crystal  space group  method  result
Au2HfAl  P63/mmc  r2SCAN  real part of the dielectric constant at a wavelength of 633 nm 3.7; dielectric loss factor ε″ at 633 nm wavelength 18
La3NSe3  C2/m  r2SCAN+rVV10  average atomic basin volume of lanthanum from Bader analysis 22.3 Å3; average atomic basin volume of nitrogen from Bader analysis 16.2 Å3; average atomic basin volume of selenium from Bader analysis 35.8 Å3
Zr3CuC  Cmcm  r2SCAN  mean atomic volume 17.2 Å³ per atom
Nb2CrRu  Fm-3m  r2SCAN  interband contribution to ε2 at 3 eV 26; interband contribution to ε2 at 5 eV 19